First-principles data

We ran PBEsol on intermetallic ScAgGa [No. 44] and found that its total EPC strength λ is 0.281 and its 300 K electron mean free path is 7.421 nm.
When CoGaAl2 [Cmcm] is calculated with r2SCAN, the total EPC strength λ is 0.287 and the 300 K electron mean free path is 9.550 nm.
When MgZnGe [F-43m] is calculated with PBEsol (remark: doubtful: two programs disagree under PBEsol), the total EPC strength λ is 0.290.
When intermetallic Ir2AlGa [No. 225] (in the Ir2ZnGa lattice) is calculated with r2SCAN, the total EPC strength λ is 0.168 and the 300 K electron mean free path is 43.17 nm.
When tantalum zirconium germanide (TaZr2Ge6) [No. 21] is calculated with r2SCAN, the total EPC strength λ is 0.361 and the 300 K electron mean free path is 9.654 nm.
When tantalum tungsten molybdenum carbide (Ta2WMoC4) [No. 25] (in the Ta2WMoN4 lattice) is calculated with r2SCAN, the total EPC strength λ is 1.266 and the 300 K electron mean free path is 2.632 nm.
We ran r2SCAN on intermetallic WMoRu5Cu [No. 38] (in the WMoRu5Ag lattice) and found that its total EPC strength λ is 0.387 and its 300 K electron mean free path is 4.560 nm.
We ran r2SCAN on intermetallic IrRh3 [No. 47] and found that its total EPC strength λ is 0.422 and its 300 K electron mean free path is 6.804 nm.
We ran r2SCAN on titanium tantalum silicide (TiTaSi4) [No. 22] and found that its total EPC strength λ is 0.217 and its 300 K electron mean free path is 19.74 nm.
When intermetallic ZrRh [No. 63] is calculated with PBEsol, the total EPC strength λ is 0.513 and the 300 K electron mean free path is 4.590 nm.
We ran PBEsol on titanium vanadium silicide (TiV2Si6) [No. 21] (in the TiNb2Si6 lattice) and found that its total EPC strength λ is 0.240 and its 300 K electron mean free path is 10.02 nm.
We ran r2SCAN on ZrNbTi2N4 [Pmm2] (on the lattice of ZrNbW2N4) and found that its total EPC strength λ is 0.924 and its 300 K electron mean free path is 2.262 nm.